DFT results

According to DD-r2SCANH with spin-orbit coupling, CsCuThSe3 (space group Cmcm) has an excess of the least direct gap over the band gap by DD-r2SCANH of 0.05 eV.
According to r2SCAN meta-GGA, hexagonal La<sub>2</sub>Co<sub>2</sub>I (space group P6<sub>3</sub>/mmc, no. 194) (remark: the magnetic order is undecided) has a largest atomic moment of 1.72 μB, a magnetisation of 0.22 T, a size of the spin polarisation at Fermi level of 38 % and a lead of parallel spins over the best other order of 1 meV per magnetic atom.
At the r2SCAN meta-GGA level, hexagonal Hf<sub>2</sub>WRe<sub>3</sub> (space group P6<sub>3</sub>/mmc, no. 194) shows a density of 17.47 g/cm³, a cohesive energy of 7.60 eV/atom and a states at Fermi level of 0.803 per eV per atom.
At the r2SCAN meta-GGA level, Li4CrN3 (space group C2/m) shows a Debye mean of the sound speeds of 4.60 km/s, a highest sound speed in any direction of 8.28 km/s, a lowest sound speed in any direction of 3.32 km/s, an acoustic impedance of a polycrystal of 19.1 MRayl and a least lattice thermal conductivity at 300 K by Cahill's model of 1.46 W/(m K).
At the r2SCAN+U+rVV10 level, rhombohedral ZnMnBr<sub>4</sub> (space group R-3m, no. 166) shows a formation energy of -1.1 eV per atom.
According to r2SCAN meta-GGA, Pt(O2)F6 (space group P-1) has a net magnetic moment of 0.0 μB per atom.
According to r2SCAN+rVV10, defect chalcopyrite HgIn<sub>2</sub>Te<sub>4</sub> has a density of 6.35 g/cm³, an energy above competing phases of -23 meV/atom and a cohesive energy of 2.67 eV/atom. When it is measured, the density is 6.3 g/cm³ (defect chalcopyrite, structure assignment uncertain).
According to r2SCAN meta-GGA, tetragonal KAlSi (space group P4/nmm, no. 129) has a formation energy of -0.2 eV per atom.